Crystal, Space group, System, Method, Result
FeMgF₄, C2/c, -, DFT-r2SCAN, largest on-site spin moment 3.567 μB
InCuGd(10-10) surface, P-62m, 19.2 Å thin film, DFT-r2SCAN, DOS near E_F (about ±0.2 eV) 0.582 states/eV per atom; spin polarization near the Fermi level 13.20 %; largest on-site spin moment 7.389 μB
Ni₆BSn₂(111) surface, Fm-3m, 13.0 Å thin film, DFT-PBEsol, DOS near E_F (about ±0.2 eV) 0.685 states/eV per atom
ScYN₂, Pmm2, -, N12-SX, computed maximum gap around the Fermi energy 1.051 eV; computed E_LUMO − E_HOMO 1.051 eV